| crystal | method | remark | result |
|---|---|---|---|
| MAX-phase Ti₂GaN(0001)/hexagonal Ti(0001) | r²SCAN+rVV10 | - | ideal work of separation (W_sep) 4.93 J m⁻²; minimum atom–atom distance between film and substrate 2.90 angstrom; Φ(Ti₂GaN) − Φ(Ti) 0.171 eV |
| hexagonal TaB₂(101̄2)/orthorhombic YBO₃(100) | r²SCAN+rVV10 | this method failed a lab check: work of separation | ideal work of separation (W_sep) 2.39 J m⁻² |
| Fm-3m Pb(100) on Pnna GeAsSe(001) | r²SCAN+rVV10 with HSE06 band edges | this method failed a lab check: a barrier's change between two metals on one substrate | n-type barrier height 0.648 eV; p-type barrier height 1.63 eV |
| Pm-3m CoGa(110) on Im-3m W(110), fit 2 | r²SCAN+rVV10 | - | ideal work of separation (W_sep) 4.21 J m⁻²; minimum atom–atom distance between film and substrate 2.43 angstrom; Φ(CoGa) − Φ(W) -0.0113 eV |
| a-Si₀.₉Hf₀.₁O₂/GaN interface | DFT (r2SCAN) | a learned potential made the glass | mass density of the insulator 2.78 g/cc; ε_inf (insulator) 2.25 |
| rutile RuO₂(100)/chalcopyrite ZnSnSb₂(110) | r²SCAN+rVV10 | - | minimum atom–atom distance between film and substrate 1.90 angstrom; interface dipole potential 1.16 eV |
| C2/c SnNb2O6(100) on P3221 SiO2(10-10) | r²SCAN+rVV10 with HSE06 band edges | - | valence band offset E_v(SnNb₂O₆) − E_v(SiO₂) 2.99 eV; conduction band offset E_c(SnNb₂O₆) − E_c(SiO₂) -2.40 eV |
| orthorhombic ScGe(111)/orthorhombic Bi₂TeO₆(010) | r²SCAN+rVV10 | this method failed a lab check: work of separation | ideal work of separation (W_sep) 3.47 J m⁻² |
| monolayer PtS2 on Al(111) | r²SCAN+rVV10 | - | W_ad (unrelaxed) 0.700 J m⁻²; interlayer distance 2.43 angstrom; WF of the contact 4.08 eV; change in vacuum level upon adsorption of the 2D material 1.05 eV |
| cubic ScPtSb(110)/orthorhombic InS(100) | r²SCAN+rVV10 | - | ideal work of separation (W_sep) 1.24 J m⁻²; minimum atom–atom distance between film and substrate 2.53 angstrom; interface dipole potential -1.22 eV |
| cubic CoSi₂(110)/cubic SrTiO₃(110) | r²SCAN+rVV10 | - | minimum atom–atom distance between film and substrate 1.66 angstrom; interface dipole potential 0.940 eV |
| cubic CoSi(110)/cubic TiN(100), fit 2 | r²SCAN+rVV10 | - | ideal work of separation (W_sep) 1.56 J m⁻²; minimum atom–atom distance between film and substrate 1.84 angstrom; Φ(CoSi) − Φ(TiN) 2.28 eV |
| Hf3Bi on amorphous Al2O3 | DFT (r2SCAN) | a learned potential made the glass; this method failed a lab check: effective work function on HfO₂ | EWF 3.79 eV |
| cubic Li₂S(111)/cubic Si(111) interface | r²SCAN+rVV10 with HSE06 band edges | - | valence band offset E_v(Li₂S) − E_v(Si) -0.929 eV; conduction band offset E_c(Li₂S) − E_c(Si) 2.28 eV |
| monoclinic Cu₂SiS₃(010) covered by fluorite-type PtIn₂(110), fit 2 | r²SCAN+rVV10 with HSE06 band edges | this method failed a lab check: a barrier's change between two metals on one substrate | n-type barrier height 1.44 eV; p-type barrier height 1.07 eV |
| hexagonal Cd(0001)/monoclinic HfSe₃(001) | r²SCAN+rVV10 | this method failed a lab check: work of separation | ideal work of separation (W_sep) 0.708 J m⁻² |